Computed values

bare Ir(111), surface Ir atom (bonded to 9 Ir, and to Cl of the adsorbate; level with the adsorbate-free surface's top heavy atom; one of 5 alike) beside reacted WCl6 (split into Cl5W (on Ir) and Cl (on Ir)), coverage 0.98 per nm² | r²SCAN on r²SCAN+rVV10 geometries (remark: other products may be lower) | initial-state Bader charge of Ir (no core hole) 0.05 e | QTAIM charge of Ir in the presence of the core hole, including the hole's charge -0.10 e | spread of the Ir 4f7/2 initial-state shifts across like atoms (highest minus lowest) 0.14 eV